formula; symmetry; case; functional; remark; result
TaMoS2Se2; P2/m; -; rVV10; -; atomic volume 20.7 Å^3/atom
(10-10)-oriented Cd3SSeTe surface; P63mc; 7.5 Å film; r²SCAN; -; valence band maximum below the vacuum level 5.50 eV
Sc6IrO12; R-3; -; HSE; doubtful: two programs disagree under PBEsol; largest local spin magnetic moment μ_spin 1.460 Bohr magnetons
Zn2SnSiP4; C2; -; rSCAN; -; mh* (harmonic average over directions) 0.266 m_e
(001)-oriented BeP2 surface; P21/c; 10.3 Å film; HSEsol; -; EA 4.78 eV
Ba3LaRuZnO8; Amm2; -; HSE; -; total magnetic moment per atom 0.21 μ_B/atom
Sn3SiGe4; Pmm2; substitutional Sb on the Sn site (Sb_Sn) (next to 2 Ge and 2 Sn), 1 in 12; LDA; -; near-Fermi-level density of states (DOS, window half-width ≈ 0.4 eV) 0.177 states/eV per atom
Sr3Zn3Cd2InGa6; C2; -; GGA-PBEsol; -; atomic volume 21.2 Å^3/atom
CdHgS2; Pmc21; (010) surface, 21.5 Å film; HSE; -; calculated min. direct gap 1.492 eV
Ti6Co7Al16; Fm-3m; Zn substituting for Co (site 1 of 2), 1 in 7; GGA-PBEsol; -; "lattice parameter a 11.74 Å; ⟨d⟩ from the doped site to its 8 NNs 2.509 Å; relative change in volume per atom 2.104 %"
KNbO3; Amm2; substitutional C on the O site (C_O) (6-fold site), 1 in 18; r²SCAN; doubtful: differences from other cells or methods may come from unequal k-meshes, smearings or other settings; largest local spin magnetic moment μ_spin 1.127 Bohr magnetons
NdCo2B2; I4/mmm; -; HSE; -; calculated bandgap 0.00 eV
(110)-oriented LiTiSi2O6 surface; C2/c; 12.6 Å film; HSE; -; EA 2.42 eV
SrPdSb; I41md; Ca substituting for Sr, 1 in 10; r²SCAN; -; "lattice parameter a 4.518 Å; unit-cell parameter c 15.82 Å; ⟨d⟩ from the doped site to its 12 NNs 3.427 Å; relative change in volume per atom -0.812 %"
Pt3S2Te3Se; -; atomically thin sheet; HSE; doubtful: it includes the strain energy of another functional's geometry; ΔE_mix vs. isostructural 2D Pt3S2Se4 and 2D Pt3S2Te4 9.488 meV atom⁻¹
(100)-oriented Ir8Cu surface; I4/mmm; 16.2 Å film; HISS; doubtful: it includes the strain energy of another functional's geometry; surface energy σ 3.36 J/m^2
(001)-oriented Nb2VC2 surface; C2/m; 11.0 Å film; r²SCAN; -; near-Fermi-level density of states (DOS, window half-width ≈ 0.2 eV) 0.594 states/eV per atom
(010)-oriented Sr2PtZn surface; Amm2; 6.7 Å film; PET-MAD-S 1.6 (machine-learned potential); -; surface energy σ 0.76 J/m^2
MgHf3N; Cmcm; -; GGA-PBEsol; -; "near-Fermi-level density of states (DOS, window half-width ≈ 0.2 eV) 0.554 states/eV per atom; Voigt–Reuss–Hill shear modulus 74.15 GPa; Young's modulus (Voigt–Reuss–Hill average) 184.6 GPa; Voigt-Reuss-Hill Poisson ratio ν_VRH 0.245; speed of sound (longitudinal, polycrystalline) 4.480 km s⁻¹; speed of sound (shear waves, polycrystal) 2.604 km s⁻¹"
(001)-oriented MnFeB3 surface; Cmcm; 7.4 Å film; GGA-PBEsol; -; surface energy σ 3.03 J/m^2
ZrV2Ru3; P4/mmm; (110) surface, 6.3 Å film; GGA-PBEsol; -; calculated bandgap 0.00 eV
Sr2PtPd3; R-3m; substitutional Zn on the Pt site (Zn_Pt), 1 in 4; HSE; -; near-Fermi-level density of states (DOS, window half-width ≈ 0.4 eV) 0.325 states/eV per atom
Ti2NbRu6Al3; C2/m; neutral Ru vacancy (V_Ru) (next to 4 Al, 2 Nb and 2 Ti), 24-atom cell; HSE12; -; near-Fermi-level density of states (DOS, window half-width ≈ 0.4 eV) 0.362 states/eV per atom
Cd2Zn2S3Te; Pm; substitutional Cu on the Zn site (Cu_Zn) (next to 3 S and 1 Te), 1 in 8; HSE; -; "calculated max. energy gap near EF 1.571 eV; calculated electronic gap between occupied and empty levels 0.000 eV"
Rb2CrF5; P4/mmm; -; BEEF-vdW; -; largest local spin magnetic moment μ_spin 2.779 Bohr magnetons
Zr3C; R-3m; (11-20) surface, 9.7 Å film; HSE; -; near-Fermi-level density of states (DOS, window half-width ≈ 0.2 eV) 0.864 states/eV per atom
SrRh2O6; P-31m; (11-20) surface, 10.4 Å film; r²SCAN; -; EA 5.70 eV
Ga3N2P; P3m1; (11-20) surface, 10.2 Å film; HSE12; doubtful: it includes the strain energy of another functional's geometry; surface energy σ 0.56 J/m^2
(11-20)-oriented Pb5Se2Te3 surface; R-3m; 8.9 Å film; r2SCAN+rVV10; -; calculated bandgap 1.19 eV
ZrTiN; Pmmn; -; r2SCAN+SOC; -; atomic volume 14.5 Å^3/atom
(11-20)-oriented CrRu3 surface; P-6m2; 8.0 Å film; SevenNet-l3i5 (machine-learned potential); -; surface energy σ 2.40 J/m^2
Au3Cu; -; thin (0001)-oriented layer, about 12 Å thick ({0001} on the underlying hexagonal axes), with Zn for the outermost Au; vdW-DF-cx; doubtful; near-Fermi-level density of states (DOS, window half-width ≈ 0.2 eV) 0.357 states/eV per atom